Computed values

[DFT (r2SCAN)] Pd6TlAl [P4/mmm]: formation energy = -0.43 eV per atom